First-principles data

SiH2 adsorbed on Ir(111), with a quarter layer of O in fcc hollows (2×2), coverage 0.98 per nm², intact by r²SCAN+rVV10 (remark: not checked against measurements; at best metastable, as a reacted form is lower in r2SCAN+rVV10; a bond of the surface opens) => adsorption energy (negative if bound) -4.68 eV
amorphous HfO2 with 6.7 OH per nm², dimethylbis(methylcyclopentadienyl)hafnium adsorbed on a full inhibitor layer of bis(dimethylamino)dimethylsilane (bound by SiMe2(NMe2)2 + H* → SiC4H12N* + C2H7N; 1.7 per nm²), 1.19 nm² cell, gas at 10 Pa by transition-state theory on rev-vdW-DF2//r²SCAN+rVV10 (remark: not checked against measurements; crowded by its periodic images; one patch of a glass that a learned potential made; with estimated vibrations) => common logarithm of the fraction of sites occupied by the intact molecule at equilibrium at 250 °C, disregarding reactions -9.6